First-principles data

LDA predicts that CdLaPt2Al2 (P-3m1) has a density of states within about 0.2 eV of the Fermi level of 0.506 states/eV per atom.
PBEsol predicts that CaMgIn intermetallic (P4/nmm, tetragonal) (at p = 2 GPa) has a density of states within about 0.2 eV of the Fermi level of 0.419 states/eV per atom.
LAK gives ScNb2Zn intermetallic (P4/mmm, tetragonal) a density of states within about 0.2 eV of the Fermi level of 1.096 states/eV per atom.
optPBE-vdW gives HfCuNi (I4mm) (on the lattice of HfPdNi) a density of states within about 0.2 eV of the Fermi level of 0.426 states/eV per atom and a mean Fermi velocity of 4.745 10⁵ m/s.
LDA predicts that the titanium vanadium carbide TiVC2 (R-3m, rhombohedral) has a density of states within about 0.2 eV of the Fermi level of 0.393 states/eV per atom, a mean Fermi velocity of 4.254 10⁵ m/s, a Drude plasma energy (mean over directions) of 4.747 eV, a Drude plasma energy (in the basal plane) of 4.685 eV, a Drude plasma energy (along c) of 4.868 eV and a resistivity times mean free path, ρλ (mean over directions) of 10.54 10⁻¹⁶ Ω m².
r2SCAN predicts that the lanthanum indium nitride La2InN (P63/mmc, hexagonal) has a density of states within about 0.2 eV of the Fermi level of 1.093 states/eV per atom.
r2SCAN predicts that LaYPtZn intermetallic (Amm2, orthorhombic) has a density of states within about 0.2 eV of the Fermi level of 0.879 states/eV per atom, a mean Fermi velocity of 3.177 10⁵ m/s, a Drude plasma energy (mean over directions) of 3.552 eV and a resistivity times mean free path, ρλ (mean over directions) of 15.77 10⁻¹⁶ Ω m².
HSE06 predicts that CaIn3 (Pm-3m) has a density of states within about 0.2 eV of the Fermi level of 0.433 states/eV per atom, a shear modulus (Hill average) of 21.68 GPa, a Young's modulus (Hill average) of 54.87 GPa, an elastic constant C11 of 62.34 GPa, an elastic constant C12 of 27.26 GPa and an elastic constant C44 of 24.99 GPa.
r²SCAN+D3(BJ)-ATM predicts that SrMgPtGe2 (I-4m2) (+0.75% biaxial strain in the (001) plane) has a density of states within about 0.2 eV of the Fermi level of 0.317 states/eV per atom, an energy relative to the unstrained cell of 1.060 meV/atom and a mean in-plane stress, positive in tension of 1.023 GPa.
BEEF-vdW gives ordered BaZn2Al0.5Ga0.5Pb (Amm2, orthorhombic) (remark: doubtful) a density of states within about 0.2 eV of the Fermi level of 0.408 states/eV per atom.
HSE06 gives VTaP2 (Imm2) a density of states within about 0.2 eV of the Fermi level of 0.146 states/eV per atom.
LDA (VWN) predicts that LaAgMgAl4 intermetallic (P4/mmm, tetragonal) (constrained to the LaAgMgIn4 lattice) has a density of states within about 0.2 eV of the Fermi level of 0.512 states/eV per atom.